First-principles data

Task: estimate the rVV10 result for trigonal ordered TaSnS₃.₅Se₀.₅ in P3m1, no. 156 (under an applied pressure of 1 GPa).
Answer: a-axis lattice constant 3.579 angstrom, unit-cell parameter c 23.36 angstrom, density 5.785 g/cm^3 and average distance from each atom to its closest neighbor 2.561 angstrom

Task: estimate the AM05 result for rhombohedral ordered Cd₀.₇₅Hg₀.₂₅S in R3m, no. 160 (+2% isotropic strain within the (11-20) plane).
Answer: energy relative to the unstrained structure 5.948 meV/atom and average in-plane normal stress (+ tensile, − compressive) 1.901 GPa

Task: estimate the SevenNet-l3i5 (machine-learned potential) result for monoclinic Ni₂PdNbSi₄ in Pm, no. 6.
Answer: enthalpy of formation -0.49 eV atom⁻¹

Task: estimate the optB88-vdW result for trigonal ordered Hf₀.₂₅Zr₀.₇₅S₀.₂₅Te₁.₇₅ in P3m1, no. 156 ((0001) biaxial strain, ε∥ = +1.6%, ε⊥ = 0).
Answer: near-Fermi-level density of states (DOS, window half-width ≈ 0.4 eV) 0.311 states/eV per atom

Task: estimate the rev-vdW-DF2 result for cubic AlSe in Fm-3m, no. 225.
Answer: near-Fermi-level density of states (DOS, window half-width ≈ 0.2 eV) 0.463 states/eV per atom and average Fermi velocity 8.345 10⁵ m/s

Task: estimate the r²SCAN result for tetragonal SnGaYSi in P4/mmm, no. 123 ((110) biaxial strain, ε∥ = +3%, ε⊥ = 0).
Answer: near-Fermi-level density of states (DOS, window half-width ≈ 0.2 eV) 0.391 states/eV per atom, energy relative to the unstrained structure 17.59 meV/atom and average in-plane normal stress (+ tensile, − compressive) 4.118 GPa

Q: What does r²SCAN give for trigonal PdSnTe₃Se in P3m1, no. 156 (+1.5% isotropic strain within the (0001) plane)?
A: The near-Fermi-level density of states (DOS, window half-width ≈ 0.2 eV) is 0.395 states/eV per atom, the energy relative to the unstrained structure is 3.260 meV/atom and the average in-plane normal stress (+ tensile, − compressive) is 1.253 GPa.

In the lab, AlTaO4 (alumotantite, Pbcn) shows a density of 7.47 g/cm³.
Q: What does r²SCAN give for AlTaO4 in P21/c?
A: The density is 7.454 g/cm^3, the average distance from each atom to its closest neighbor is 1.890 angstrom, the a-axis lattice constant is 6.980 angstrom, the unit-cell parameter b is 4.885 angstrom, the unit-cell parameter c is 7.229 angstrom and the cell angle beta (conventional cell) is 100.5 degrees.

Measurements on ScSb (Fm-3m) find a bulk modulus of 58 GPa.
Task: estimate the HISS result for rock salt ScSb in Fm-3m, no. 225.
Answer: bulk modulus B 73 GPa

Q: What does HSE12s give for tetragonal Ga₅NiLu in P4/mmm, no. 123 (+3% isotropic strain within the (001) plane)?
A: The theoretical VBM–CBM gap is 0.00 eV.

Task: estimate the HSE result for CoNi4 in I4/mmm (on the lattice of RhNi4).
Answer: theoretical VBM–CBM gap 0.00 eV

Task: estimate the WC result for trigonal MoNb₂O₆ in P-31m, no. 162.
Answer: near-Fermi-level density of states (DOS, window half-width ≈ 0.2 eV) 0.700 states/eV per atom

Q: What does HSEsol give for monoclinic SnBa₂O₂Se₂ in P2₁/m, no. 11?
A: The theoretical VBM–CBM gap is 2.46 eV.

Task: estimate the WC result for cubic ZnLa₃O in Pm-3m, no. 221.
Answer: near-Fermi-level density of states (DOS, window half-width ≈ 0.2 eV) 0.689 states/eV per atom

Q: What does HSEsol give for tetragonal Ir₂UGe₂ in I4/mmm, no. 139 ((001) biaxial strain, ε∥ = +3%, ε⊥ = 0) (remark: not the ground state)?
A: The theoretical VBM–CBM gap is 0.00 eV.

Task: estimate the r²SCAN result for Zr4Ni4LiAg in P4/mnc.
Answer: theoretical VBM–CBM gap 0.00 eV

Task: estimate the HSE result for orthorhombic AgRb₄I₅ in Immm, no. 71.
Answer: theoretical direct band gap 3.476 eV

Task: estimate the TM result for Si3Se4 in C2/m.
Answer: near-Fermi-level density of states (DOS, window half-width ≈ 0.2 eV) 0.311 states/eV per atom

Q: What does MACE-MPA-0 (machine-learned potential) give for tetragonal PdMoTi₂ in P4/mmm, no. 123?
A: The G_VRH is 52.92 GPa, the Young's modulus (Voigt–Reuss–Hill average) is 142.5 GPa, the C11 is 249.2 GPa, the C12 is 110.5 GPa, the C13 is 106.5 GPa and the C33 is 243.8 GPa.

Task: estimate the r²SCAN result for orthorhombic Pb₇Lu₃ in Cmmm, no. 65.
Answer: enthalpy of formation -0.32 eV atom⁻¹

Q: What does TASK give for trigonal Al₃B₃N₃SbP₂ in P31m, no. 157 ((0001) biaxial strain, ε∥ = +1.5%, ε⊥ = 0)?
A: The strong-absorption edge at α = 10 × 10⁴ cm⁻¹ is 3.224 eV, the reflectance at 589 nm is 23.45 %, the index of refraction n for 589 nm light is 2.876, the optical constant k at λ = 589 nm is 0.062, the index of refraction n for 193 nm light is 2.312 and the optical constant k at λ = 193 nm is 1.545.

Task: estimate the PET-OMat-S (machine-learned potential) result for rhombohedral Nb₅TiB₃ in R3, no. 146.
Answer: C44 33.82 GPa, VRH Poisson's ratio 0.380, polycrystalline P-wave velocity 5.747 km/s, shear sound speed (polycrystalline) 2.531 km/s and Debye temperature from elastic constants 347.3 K

Q: What does r²SCAN give for V2Pt3 in Immm?
A: The near-Fermi-level density of states (DOS, window half-width ≈ 0.2 eV) is 0.793 states/eV per atom.

Task: estimate the rev-vdW-DF2 result for orthorhombic Bi₂SrS₄ in Cmcm, no. 63.
Answer: theoretical VBM–CBM gap 1.01 eV